amorphous In₃GaZn₂O₈ capped with amorphous Al₂O₃, O atom (bonded to 2 Al at 1.72 to 1.93 Å and 1 In at 2.11 Å; 2.4 Å from the defect's centre; 0.9 Å into the amorphous Al2O3 from the interface) at an O vacancy (charge +2; 0.1 Å into the amorphous In3GaZn2O8 from the interface) in a stack by HSE06 ΔSCF (remark: atoms' shifts narrowly missed their lab check; one small model of the interface; includes a wider rearrangement of the stack; atoms move off their sites) => core-level O 1s binding-energy shift (relative to the same atom without the defect) 0.84 eV
an O vacancy holding two H in amorphous In-Ga-Zn oxide (In:Ga:Zn = 3:1:2), Fermi level at the conduction band minimum, against ½O2 and ½H2 by HSE06 (relaxed in HSE06) (remark: a learned potential made the glass; not checked against measurements) => standard deviation over sites of the formation energy (charge +2) 0.46 eV, standard deviation over sites of the formation energy (charge 0) 0.36 eV
amorphous InGaZnO₄ bearing 6.9 OH groups per square nanometer, surface O atom (bonded to H and Ga, and to Ga of the adsorbate; donating an H bond to O; 0.2 Å below the adsorbate-free surface's top heavy atom) beside intact adsorbed GaCl3, coverage 0.86 per nm² by PBEsol ΔSCF on r2SCAN+rVV10 geometries (remark: its lab check passed, but had no case like this; one small patch, and a learned potential made the glass; the surface is metastable, as it has a lower form; at best metastable, as a reacted form is lower) => core-level O 1s binding energy (from the vacuum level of the adsorbate-free surface, calibrated to one measured line) 537.53 eV, core-level O 1s binding-energy shift (relative to the substrate's own line) 2.88 eV
TiN(111) with a mixed O/OH termination (O:OH = 2:1) filling all sites of the next N layer, surface O atom (bonded to 3 Ti; 0.1 Å below the adsorbate-free surface's top heavy atom) beside reacted atomic H (turned into H2 (with H from the slab, with no bond to the surface)), coverage 1.08 per nm² by r2SCAN on r2SCAN+rVV10 geometries (remark: an idealized termination; other products may be lower) => Bader charge of O (ground state) -1.19 e, Bader charge of O (with the core hole, counting its charge) -0.79 e
reaction Rh(C2H4)2(Cp)* + O* → Rh(cyclo[CCHCHCHCH])(C2H4)2* + OH* on Rh(111) precovered with 10.2 O per nm², 1.57 nm² cell by rev-vdW-DF2 => C-H distance in the transition state (breaking bond) 1.35 Å, H-O distance in the transition state (forming bond) 1.33 Å, magnitude of the transition state's imaginary frequency (rigid slab) 1227 cm-1, net Bader charge on the adsorbate in the transition state -0.11 e, zero-point correction to the forward barrier -0.18 eV
the reaction Ir(hfac)(CO)2* → Ir(hfac)(CO)* + CO* on Ir(211), hfac: hexafluoroacetylacetonate by r2SCAN+rVV10//rev-vdW-DF2 (remark: this method puts whole depositions too far uphill) => reaction energy (each species adsorbed separately) -0.87 eV
elementary step chain-C6* → CCCC* + C2* over Ru(10-15), chain-C6: a chain of bare carbon atoms by rev-vdW-DF2 (remark: this method missed its lab check) => activation barrier from the adsorbed reactant 0.89 eV
zinc-blende ZnSe in #216, Sn-for-Zn substitution, charge +2, no free-carrier scattering, 1e20 defects/cm³ by HSE06 (partly with r2SCAN force constants) + T-matrix and Boltzmann transport (remark: the same calculation in r2SCAN missed its lab check on dopants that give free carriers; the defect's scattering is probably a little low; the change in the bonds probably reaches beyond the atoms calculated) => lattice thermal conductivity at 300 K (free paths limited by boundaries to 20 nm) 3.41 W/(m K), lattice thermal conductivity at 300 K (free paths limited by boundaries to 100 nm) 6.45 W/(m K), lattice thermal conductivity at 300 K (free paths limited by boundaries to 1000 nm) 10.6 W/(m K)